DFT results

RbK3Au2P2 (space group No. 6), neutral Au on the K site (site 3 of 3), vs. pure elements, 32 atoms/cell / r²SCAN / formation energy 1.3 eV
La2O (space group No. 123), neutral O vacancy, La-rich case, periodic cell with 24 atoms / GGA-PBEsol / formation energy 0.7 eV
TaMo3Se6Te2 (space group No. 1), neutral Se vacancy (site 5 of 6), vs. pure elements, 24 atoms/cell / HSE (remark: doubtful: it includes the strain energy of another functional's geometry) / formation energy 2.6 eV
SrMgAlSn2 (space group I-4m2), neutral N interstitial, 45-atom cell, from the pure elements / r2SCAN+D3(BJ)+SOC (remark: doubtful: it includes the strain energy of another functional's geometry) / formation energy -0.3 eV
In2GaAlSb4 (space group No. 6), neutral Sb vacancy (site 7 of 8), vs. pure elements, 32 atoms/cell / r²SCAN / formation energy 2.4 eV
YSc2RhAl3Si2 (space group No. 38), neutral Rh vacancy, vs. pure elements, 36 atoms/cell / SCAN+rVV10 (remark: doubtful: it includes the strain energy of another functional's geometry) / formation energy 4.1 eV
TiNb2Sb (space group No. 131), neutral Ti on the Nb site, vs. pure elements, 32 atoms/cell / GGA-PBEsol / formation energy -0.2 eV
Ba2NiAuAs2 (space group No. 187), neutral native Au interstitial, vs. pure elements, 24 atoms/cell / PET-OMat-S (machine-learned potential) (remark: doubtful: a label or description may not fit the structure that was computed) / formation energy 0.3 eV
Cd6S5Se (space group No. 21), neutral Cd vacancy (next to 4 S), vs. pure elements, 24 atoms/cell / GGA-PBEsol (remark: doubtful) / formation energy 4.0 eV
YAgS2 (space group No. 156), neutral Y on the Ag site, vs. pure elements, 36 atoms/cell / r²SCAN / formation energy -1.1 eV
Y4CNO2 (space group No. 139), neutral N vacancy, vs. pure elements, 32 atoms/cell / r²SCAN / formation energy 4.3 eV
Au7GaSn2Sb2 (space group No. 139), neutral Ga on the Sn site, vs. pure elements, 24 atoms/cell / GGA-PBEsol / formation energy 0.0 eV
TaMo4S10 (space group Cm), neutral S vacancy (site 7 of 10), 30-atom cell, from the pure elements / rev-vdW-DF2 (remark: doubtful: it includes the strain energy of another functional's geometry) / formation energy 3.3 eV
Cu7Al (space group No. 225), neutral Al vacancy, Al-rich case, periodic cell with 32 atoms / GGA-PBEsol / formation energy 2.1 eV
TaNb7N5 (space group No. 38), neutral N vacancy (next to 6 Nb), vs. pure elements, 26 atoms/cell / HSE (remark: doubtful: it includes the strain energy of another functional's geometry) / formation energy 2.5 eV
CdGa2SiO6 (space group No. 164), neutral Ga vacancy, vs. pure elements, 40 atoms/cell / r2SCAN-L (remark: doubtful: it includes the strain energy of another functional's geometry) / formation energy 7.7 eV